Simulation summary

At the DD-RSH-CAM with spin-orbit coupling level, tetragonal MgHg2CdGe2Si2P8 [P-4, No. 81] shows a computed band gap of 2.01 eV. At the HSE06 level, orthorhombic Na2LiCaCuMo3O12 [Ibca, No. 73] shows a computed band gap of 2.39 eV. According to HSE06, rhombohedral TlLaO2 [R-3m, No. 166] has a computed band gap of 2.82 eV. According to r2SCAN+U+rVV10, AgCoO2 [P63/mmc] has a computed band gap of 1.71 eV. At the HSE06 level, monoclinic MoRe16OsAs42 [Cm, No. 8] shows a computed band gap of 0.00 eV. According to r2SCANh, triclinic PbLa7GaAl7O24 [P1, No. 1] has a computed band gap of 1.51 eV. At the HSE06 level, CdSe3I2 [P-1] shows a computed band gap of 2.12 eV. According to r2SCAN, trigonal TlSr2RhNb2O9 [P-3m1, No. 164] has a computed band gap of 1.93 eV. At the HSE06 level, triclinic NaGdCd10O8S4 [P1, No. 1] shows a computed band gap of 1.56 eV. At the HSE06 with spin-orbit coupling level, cubic Ca2AuBi [Fm-3m, No. 225] shows a computed band gap of 0.20 eV. According to HSE06, Ca10Sb2Te7 [I-4m2] has a computed band gap of 1.18 eV. According to HSE06, Ag9Cu3V4O16 [P1] has a computed band gap of 1.78 eV. At the r2SCAN level, orthorhombic Ta5C3N3 [Cmcm, No. 63] shows a computed band gap of 0.00 eV. According to r2SCAN, monoclinic Ca2NiHfO6 [P2_1/c, No. 14] has a computed band gap of 1.51 eV. At the HSE06 level, monoclinic InGaAl2O6 [C2/c, No. 15] shows a computed band gap of 3.54 eV. At the DD-r2SCANH with spin-orbit coupling level, orthorhombic La2O2(CN2) [Cmce, No. 64] shows a computed band gap of 5.73 eV. According to HSE06, orthorhombic Rb2Cu2ZnSeS2 [Pnma, No. 62] has a computed band gap of 2.23 eV. At the HSE06 level, CsKSi2 [P23] shows a computed band gap of 1.75 eV. At the HSE06 level, cubic CsVN2 [Fd-3m, No. 227] shows a computed band gap of 1.28 eV. At the HSE06 level, hexagonal Mg5Ti3O8 [P-6m2, No. 187] shows a computed band gap of 1.71 eV. At the HSE06 level, rhombohedral W2O7 [R3, No. 146] shows a computed band gap of 3.66 eV. At the r2SCANh level, triclinic La8Ti7IrNb7WO48 [P1, No. 1] shows a computed band gap of 1.74 eV. At the r2SCAN level, 9R-BaRuO3 shows a computed band gap of 0.00 eV. According to r2SCAN, orthorhombic Cu2Si [Immm, No. 71] has a computed band gap of 0.00 eV.